PtMg2 (space group Fm-3m); HSE06; maximum phonon frequency at Γ (simulation cell) 298.9 1/cm
Al4CS4 (space group Cmc21); HSE06; maximum phonon frequency at Γ (simulation cell) 743.3 1/cm
Zn2RbCsI6 (space group Cm); HSE06; maximum phonon frequency at Γ (simulation cell) 193.4 1/cm; mixing energy relative to CsZnI3 and RbZnI3 in the Cmc21 structure 0.193 meV/atom
Li3Na5O4 (space group P-43m); PBEsol+D3(BJ); maximum phonon frequency at Γ (simulation cell) 461.2 1/cm
Si2S3O (space group C2); PBEsol; maximum phonon frequency at Γ (simulation cell) 936.5 1/cm; mixing energy relative to SiS2 and SiO2 in the I-42d structure 66.46 meV/atom
PbSn3Mo4O16 (space group R3); HSE06; maximum phonon frequency at Γ (simulation cell) 975.4 1/cm; mixing energy relative to MoSnO4 and MoPbO4 in the P213 structure -0.955 meV/atom
CdCa2O3 (space group Immm); PBEsol; maximum phonon frequency at Γ (simulation cell) 722.6 1/cm
InAu4La (space group F-43m); PBEsol; maximum phonon frequency at Γ (simulation cell) 197.2 1/cm
Rh4As4Se3S (space group Cm); r2SCAN; maximum phonon frequency at Γ (simulation cell) 329.6 1/cm; mixing energy relative to RhAsS and RhAsSe in the Pmn21 structure 7.238 meV/atom
HgZnSe2 (space group Pna21); PBEsol; maximum phonon frequency at Γ (simulation cell) 216.3 1/cm
AgNaLa2Ba2S6 (space group Amm2); HSE06; maximum phonon frequency at Γ (simulation cell) 307.7 1/cm
Pt2IBr3 (space group P1); r2SCAN; maximum phonon frequency at Γ (simulation cell) 236.1 1/cm; mixing energy relative to PtI2 and PtBr2 in the P21/c structure 4.879 meV/atom
TiAs2O6ClF (space group P3); BEEF-vdW; maximum phonon frequency at Γ (simulation cell) 888.1 1/cm
NiMg2O3 (space group Immm), -1% strain applied along the [100] axis; PBEsol; maximum phonon frequency at Γ (simulation cell) 544.0 1/cm; largest local magnetic moment (spin contribution) 1.450 μ_B; strain-induced change in total energy 0.836 meV/atom; σ_uniaxial (tensile > 0) -2.946 GPa
barium thiosilicate (space group P2_1/m); r2SCAN; maximum phonon frequency at Γ (simulation cell) 532.4 1/cm
orthorhombic perovskite lanthanum scandate; r2SCAN; maximum phonon frequency at Γ (simulation cell) 669.3 1/cm
ZnMgLi2Cs2S4 (space group C222); HSE06; maximum phonon frequency at Γ (simulation cell) 447.4 1/cm; mixing energy relative to CsLiMgS2 and CsLiZnS2 in the I-4m2 structure 2.098 meV/atom
Ru2CaSrP2 (space group Imma); PET-OMat-S (machine-learned potential); maximum phonon frequency at Γ (simulation cell) 366.9 1/cm
SnAu2MgCa (space group F222); PET-MAD-S 1.6 (machine-learned potential); maximum phonon frequency at Γ (simulation cell) 261.9 1/cm
TaTlSrBaO6 (space group F-43m); r2SCAN; maximum phonon frequency at Γ (simulation cell) 832.0 1/cm
CdMg2S3 (space group Cc); r2SCAN; maximum phonon frequency at Γ (simulation cell) 348.8 1/cm; mixing energy relative to CdS and MgS in the F-43m structure -0.966 meV/atom
OsK2O2Br4 (space group I4/mmm); HSE06; maximum phonon frequency at Γ (simulation cell) 1007 1/cm
SnGeO2 (space group P4mm); LDA; maximum phonon frequency at Γ (simulation cell) 556.8 1/cm
BiCdInBr4Cl2 (space group C2); HSE06; maximum phonon frequency at Γ (simulation cell) 198.9 1/cm; mixing energy relative to InCdBiCl6 and InCdBiBr6 in the P312 structure 1.184 meV/atom
LuSF (space group Cmcm); PBEsol; maximum phonon frequency at Γ (simulation cell) 417.0 1/cm
PbLi2GeTe2SSe (space group Cm); HSE06; maximum phonon frequency at Γ (simulation cell) 368.6 1/cm; mixing energy relative to Li2PbGeS3Se and Li2PbGeTe3Se in the Cm structure 12.96 meV/atom
PdTlCsS2 (space group Cm); PBEsol; maximum phonon frequency at Γ (simulation cell) 324.5 1/cm
Mg3STe2 (space group Imm2); r2SCAN; maximum phonon frequency at Γ (simulation cell) 325.6 1/cm
Hf3SeS4Te (space group P1); HSE06+D3; maximum phonon frequency at Γ (simulation cell) 320.6 1/cm; mixing energy relative to Hf3Se5Te and Hf3S5Te in the R3 structure -0.086 meV/atom
Ga3AlSb4 (space group P-43m); r2SCAN; maximum phonon frequency at Γ (simulation cell) 316.0 1/cm; mixing energy relative to GaSb and AlSb in the F-43m structure 3.129 meV/atom
Hg2TeS (space group P-4m2); PBEsol; maximum phonon frequency at Γ (simulation cell) 236.0 1/cm; mixing energy relative to HgTe and HgS in the F-43m structure 31.09 meV/atom
RbK3CsF5 (space group Cm); r2SCAN; maximum phonon frequency at Γ (simulation cell) 257.4 1/cm; mixing energy relative to CsRb4F5 and CsK4F5 in the C2/m structure 2.240 meV/atom